DFT results

Task: estimate the PET-OMAD-S+D3(BJ) (machine-learned potential) result for Ruddlesden-Popper ZrBa2O4 (uniaxial strain ε = +1.5% along [110]).
Answer: energy relative to the unstrained cell 1.849 meV/atom and uniaxial stress, positive in tension 2.392 GPa

Task: estimate the MACE-MPA-0+D3(BJ) (machine-learned potential) result for Ga2TeSe (space group R3m) (-1% biaxial strain in the (0001) plane).
Answer: energy relative to the unstrained cell 1.424 meV/atom and mean in-plane stress, positive in tension -0.857 GPa

Task: estimate the DFT-LDA result for AlNaK2F6 (space group Fm-3m) (biaxially strained by -2.25% in the (111) plane, cell otherwise fixed).
Answer: energy relative to the unstrained cell 6.753 meV/atom and mean in-plane stress, positive in tension -4.135 GPa

Q: What does SevenNet-l3i5 (machine-learned potential) give for Co3RhRu4 (space group Pmm2) ((001)-plane biaxial strain: -1%)?
A: The energy relative to the unstrained cell is 2.585 meV/atom and the mean in-plane stress, positive in tension is -3.272 GPa.

Task: estimate the SevenNet-0 (machine-learned potential) result for a sheet of HfSSe (+1.6% uniaxial strain along a shortest lattice vector, other dimensions held).
Answer: energy relative to the unstrained cell 1.792 meV/atom and uniaxial stress, positive in tension 0.892 N/m

Q: What does GGA-PBEsol give for Hg5Se4Te (space group I-4m2) (uniaxial strain ε = +0.5% along [100])?
A: The energy relative to the unstrained cell is 0.092 meV/atom and the uniaxial stress, positive in tension is 0.203 GPa.

Task: estimate the PBE+D3(BJ) result for ZnHgCdS3 (space group P3m1) ((0001)-plane biaxial strain: +1%).
Answer: energy relative to the unstrained cell 1.344 meV/atom and mean in-plane stress, positive in tension 0.970 GPa

Task: estimate the GFN1-xTB (tight binding) result for Ti4CN3 (space group Cmmm) (uniaxial strain ε = +1.2% along [001]).
Answer: energy relative to the unstrained cell 1.384 meV/atom and uniaxial stress, positive in tension 3.468 GPa

Q: What does PET-MAD-S 1.6 (machine-learned potential) give for Li2ScTaS4 (space group P2/m) (+3% uniaxial strain along [010])?
A: The energy relative to the unstrained cell is 5.745 meV/atom and the uniaxial stress, positive in tension is 3.628 GPa.

Q: What does GGA-PBE give for TiHfO4 (space group Cm) (uniaxial strain ε = -2% along [010])?
A: The energy relative to the unstrained cell is 3.165 meV/atom and the uniaxial stress, positive in tension is -3.652 GPa.

Q: What does GGA-PBE give for MgCu2-type Fe2Y (biaxially strained by -4.5% in the (111) plane, cell otherwise fixed) (remark: doubtful)?
A: The energy relative to the unstrained cell is 54.08 meV/atom.

Q: What does GGA-PBEsol give for Ti2ZrBa3O9 (space group Pmm2) (ε = -2.4% along [010], all other strain components zero)?
A: The energy relative to the unstrained cell is 8.320 meV/atom and the uniaxial stress, positive in tension is -8.115 GPa.

Task: estimate the SevenNet-l3i5 (machine-learned potential) result for VTiO4 (space group Cmmm) (uniaxial strain ε = -1% along [001]).
Answer: energy relative to the unstrained cell 0.769 meV/atom and uniaxial stress, positive in tension -2.320 GPa

Q: What does MACE-MPA-0 (machine-learned potential) give for Sr3HfSnO7 (space group I4mm) (+0.75% biaxial strain in the (001) plane)?
A: The energy relative to the unstrained cell is 1.334 meV/atom and the mean in-plane stress, positive in tension is 1.889 GPa.

Q: What does PBE+D3(BJ) give for Sn2S3Se (space group Cm) ((100)-plane biaxial strain: -1.5%)?
A: The energy relative to the unstrained cell is 4.666 meV/atom and the mean in-plane stress, positive in tension is -2.188 GPa.

Task: estimate the SevenNet-l3i5+D3(BJ) (machine-learned potential) result for a freestanding sheet of GaS (uniaxially strained by -0.8% along a shortest lattice vector).
Answer: energy relative to the unstrained cell 0.330 meV/atom and uniaxial stress, positive in tension -0.477 N/m

Task: estimate the PBE+D3(BJ) result for CdI2-type MgBr2 ((0001)-plane biaxial strain: +1%).
Answer: energy relative to the unstrained cell 1.058 meV/atom and mean in-plane stress, positive in tension 0.705 GPa

Q: What does GGA-PBEsol give for Ga3InAs2Sb2 (space group Pm) ((001)-plane biaxial strain: -2%)?
A: The energy relative to the unstrained cell is 8.226 meV/atom and the mean in-plane stress, positive in tension is -2.428 GPa.

Q: What does DFT-LDA give for arsenopyrite FeAsS ((100)-plane biaxial strain: -1%)?
A: The energy relative to the unstrained cell is 4.186 meV/atom and the mean in-plane stress, positive in tension is -4.841 GPa.

Task: estimate the GGA-PBEsol result for ZnCdMg2O4 (space group P4mm) (uniaxial strain ε = +1.6% along [110]).
Answer: energy relative to the unstrained cell 1.263 meV/atom and uniaxial stress, positive in tension 2.476 GPa

Task: estimate the r²SCAN result for AuTe2I (space group Pmma) ((001)-plane biaxial strain: -1.2%).
Answer: energy relative to the unstrained cell 1.807 meV/atom and mean in-plane stress, positive in tension -0.755 GPa

Q: What does PET-MAD-S 1.6 (machine-learned potential) give for AgLiCl2 (space group R-3m) (uniaxial strain ε = -2% along [0001])?
A: The energy relative to the unstrained cell is 0.962 meV/atom and the uniaxial stress, positive in tension is -0.798 GPa.

Task: estimate the r²SCAN result for Ge3Si3N8 (space group Pm) ((001)-plane biaxial strain: -0.8%).
Answer: energy relative to the unstrained cell 2.139 meV/atom and mean in-plane stress, positive in tension -3.458 GPa

Task: estimate the GGA-PBE result for Zr2O3S (space group Pmm2) ((001)-plane biaxial strain: -1%).
Answer: energy relative to the unstrained cell 2.225 meV/atom and mean in-plane stress, positive in tension -1.997 GPa

Q: What does PET-OMAD-S (machine-learned potential) give for MgCa2Li (space group Fm-3m) ((001)-plane biaxial strain: -1%)?
A: The energy relative to the unstrained cell is 0.488 meV/atom and the mean in-plane stress, positive in tension is -0.255 GPa.

Q: What does SevenNet-0 (machine-learned potential) give for Mg2GeSiO6 (space group R3) ((0001)-plane biaxial strain: -1%)?
A: The energy relative to the unstrained cell is 2.766 meV/atom and the mean in-plane stress, positive in tension is -4.704 GPa.

Q: What does GGA-PBE give for V6O13 (space group C2/m) ((001)-plane biaxial strain: -1.5%) (remark: doubtful)?
A: The energy relative to the unstrained cell is 6.144 meV/atom.

Task: estimate the PET-OMat-S (machine-learned potential) result for PbSb2O6 (space group P-31m) (biaxially strained by +2.4% in the (10-10) plane, cell otherwise fixed).
Answer: energy relative to the unstrained cell 10.77 meV/atom and mean in-plane stress, positive in tension 4.460 GPa

Q: What does GGA-PBEsol give for ZnCdO2 (space group R3m) ((0001)-plane biaxial strain: +1%)?
A: The energy relative to the unstrained cell is 1.165 meV/atom and the mean in-plane stress, positive in tension is 1.460 GPa.

Task: estimate the PET-OMat-S (machine-learned potential) result for Al3In3Ag2Co2 (space group Pm) ((001)-plane biaxial strain: -4.5%).
Answer: energy relative to the unstrained cell 18.46 meV/atom and mean in-plane stress, positive in tension -1.851 GPa

Task: estimate the rigid-ion Morse (force field) result for Zr2CaSrO6 (space group I-42m) (ε = +2% along [001], all other strain components zero).
Answer: energy relative to the unstrained cell 7.051 meV/atom and uniaxial stress, positive in tension 7.889 GPa

Task: estimate the EAM (force field) result for MoW (space group Cmmm) ((010)-plane biaxial strain: +0.75%).
Answer: energy relative to the unstrained cell 2.795 meV/atom and mean in-plane stress, positive in tension 3.712 GPa